Computed values

One impact of a neutral 25 eV Ar atom on pristine (-111) facet of m-HfO2 (incident at 75° from the normal, on a line that passes 1.67 Å from Hf 0.9 Å below the top and 1.94 Å from O 0.4 Å below the top, slab at 0 K, depths below the host's highest atom, negative above it) was studied in r2SCAN molecular dynamics (remark: the total energy wasn't well conserved; one trajectory, not a mean), where its projectile KE after 170.4 fs equals 23.48 eV. Within r2SCAN molecular dynamics, one impact of a neutral 50 eV Ar atom on Si(100)-(2×1), with one Br on each dimer atom (incident at 55° from the normal, on a line that passes 1.80 Å from Br 2.1 Å above the top and 1.84 Å from Br 2.1 Å above the top, slab at 0 K, depths below the host's highest atom, negative above it) (remark: one trajectory, not a mean) is found to have a projectile KE after 304.5 fs of 13.95 eV. One impact of a neutral 25 eV Ar atom on non-crystalline Al2O3 with F, in reconstructed form (incident along the normal, aimed at a point 0.1 Å from the highest Al atom, on a line that passes 0.84 Å from F 1.3 Å above the top and 0.10 Å from Al at the top, slab at 0 K, depths below the host's highest atom, negative above it) was studied in r2SCAN molecular dynamics (remark: one trajectory, not a mean; a learned potential made the glass), where its projectile KE after 63.4 fs equals 1.36 eV, its projectile KE after 91.9 fs equals 0.93 eV, its projectile KE after 120.9 fs equals 1.17 eV, its projectile KE after 146 fs equals 1.20 eV and its projectile KE after 173.7 fs equals 1.17 eV. Within r2SCAN molecular dynamics, one impact of a neutral 25 eV Kr atom on bare TiN(100) (incident along the normal, on a line that passes 1.08 Å from N at the top and 1.12 Å from Ti 0.2 Å below the top, slab at 0 K, depths below the host's highest atom, negative above it) (remark: one trajectory, not a mean) is found to have a projectile KE after 1.3 fs of 25.04 eV, a projectile KE after 9.8 fs of 25.03 eV, a projectile KE after 18.4 fs of 24.83 eV, a projectile KE after 27.1 fs of 23.32 eV, a projectile KE after 36.4 fs of 16.55 eV and a projectile KE after 43.3 fs of 8.47 eV. One impact of a neutral 50 eV Ar atom on α-quartz SiO2(0001) with 9.7 geminal silanols per nm², after 9.7 exchanges per nm² of OH for Cl (incident along the normal, aimed at a point 0.1 Å from the highest Si atom, on a line that passes 1.31 Å from Cl 1.5 Å above the top and 0.10 Å from Si at the top, slab at 0 K, depths below the host's highest atom, negative above it) was studied in r2SCAN molecular dynamics (remark: one trajectory, not a mean), where its projectile KE after 28.1 fs equals 16.49 eV, its projectile KE after 30.6 fs equals 12.40 eV, its projectile KE after 51.4 fs equals 4.38 eV, its projectile KE after 96.8 fs equals 1.49 eV, its projectile KE after 119.3 fs equals 1.47 eV and its projectile KE after 166.5 fs equals 1.46 eV. One impact of a neutral 5 eV Cl atom on β-phase Si3N4(0001), clean and reconstructed (incident along the normal, on a line that passes 1.78 Å from N 0.8 Å below the top and 0.46 Å from Si 1.9 Å below the top, slab at 0 K, depths below the host's highest atom, negative above it) was studied in r2SCAN molecular dynamics (remark: the total energy wasn't well conserved; one trajectory, not a mean), where its projectile KE after 1.3 fs equals 5.36 eV, its projectile KE after 12.9 fs equals 5.62 eV, its projectile KE after 24.1 fs equals 5.77 eV, its projectile KE after 35.8 fs equals 4.30 eV, its projectile KE after 47.1 fs equals 0.86 eV and its projectile KE after 61.1 fs equals 1.07 eV.